Calculated properties

Na2Be3S4 [P-6m2], biaxially strained by +1.2% in the (0001) plane / GGA-PBE / mean electron mass: 0.60 electron masses
YAl4N5 [R-3m] / GGA-PBEsol / mean electron mass: 0.47 electron masses
α-quartz SiO2, biaxially strained by +2.4% in the (0001) plane / GGA-PBEsol / mean electron mass: 0.51 electron masses [experiment: SiO2 (amorphous): electron mass 0.5 m_e (film, tunnelling effective mass, thermally grown thin oxide, Fowler-Nordheim tunnelling)]
GaB7N8 [Imm2], 1 GPa / LDA / mean electron mass: 0.52 electron masses
K2NaAsCl6 [Fm-3m] / GGA-PBEsol / mean electron mass: 0.52 electron masses
MgP2SnS6, sheet, -0.8% biaxial strain in its plane / r²SCAN / mean electron mass: 0.66 electron masses
w-BN [P63mc], +1.6% biaxial strain in the (11-20) plane, other dimensions held / GGA-PBE / mean electron mass: 0.43 electron masses
Al4PAs2Sb [R3m] / GGA-PBE / mean electron mass: 0.34 electron masses
Zn3STe2 [P3m1] / GGA-PBEsol / mean electron mass: 0.11 electron masses
MnS [R-3m], -1.2% biaxial strain in the (0001) plane / GGA-PBEsol (remark: doubtful: the gap is so narrow that the bands may be inverted) / mean electron mass: 0.62 electron masses
CaZn2P2 [P-3m1], biaxially strained by -1% in the (0001) plane / GGA-PBEsol / mean electron mass: 0.33 electron masses
ZrTi3O8 [Cm], (100) biaxial strain, ε_∥ = +2.4%, ε_⊥ = 0 / GFN1-xTB (tight binding) (remark: doubtful) / mean electron mass: 3.64 electron masses
CsCu2F3 [Cmcm] / WC / mean electron mass: 1.25 electron masses
In2GaSe3, nanosheet, uniaxial strain of -0.5% parallel to the shortest primitive vector / WC / mean electron mass: 0.17 electron masses
GeSiN2O [Cm], uniaxial strain ∥ [100]: -1.5% / LDA / mean electron mass: 0.60 electron masses
Ga2TaNbO8 [I-4m2] / LDA / mean electron mass: 1.35 electron masses
HfSi3O8 [C2] / PBE+rVV10L+U / mean electron mass: 0.59 electron masses
CsRbO [F-43m], (001) biaxial strain, ε_∥ = -1.5%, ε_⊥ = 0 / r²SCAN / mean electron mass: 0.36 electron masses
Ga4Al2P5As [Pmm2] / GGA-PBEsol / mean electron mass: 0.36 electron masses
Ta2O5 [Pbam] / GGA-PBE / mean electron mass: 0.71 electron masses
tetragonal perovskite KNbO3, uniaxial strain ∥ [110]: -1.5% / r²SCAN (remark: doubtful) / mean electron mass: 0.44 electron masses
In2GaAlP4 [R3m] / GGA-PBEsol / mean electron mass: 0.11 electron masses
MgZnSe2 [P3m1] / GGA-PBE / mean electron mass: 0.14 electron masses
ZnSiN2 [R3m] / GGA-PBEsol / mean electron mass: 0.22 electron masses
AlB5N6 [P-62m], uniaxial strain ∥ [1-100]: +3% / rev-vdW-DF2 (remark: doubtful) / mean electron mass: 1.02 electron masses
SnGeO4 [P321], 0.5 GPa / SCAN / mean electron mass: 0.43 electron masses
Ga2Al3Sb5 [Imm2], biaxially strained by -0.75% in the (100) plane / r²SCAN / mean electron mass: 0.17 electron masses
ThTi2O6 [C2/c], uniaxial strain ∥ [010]: +0.5% / r2SCAN+rVV10 / mean electron mass: 3.05 electron masses
PbCl2-type BaCl2 / GGA-PBE (remark: doubtful: the result may have an error that comes from the set-up or the analysis) / mean electron mass: 0.55 electron masses
GeSi2N4 [Cc], -2% biaxial strain in the (001) plane / GGA-PBEsol (remark: doubtful) / mean electron mass: 0.72 electron masses
ZrSi5N8 [Pm] / GFN1-xTB (tight binding) (remark: doubtful) / mean electron mass: 4.71 electron masses
BiScO3 [R3m] / GGA-PBEsol / mean electron mass: 0.44 electron masses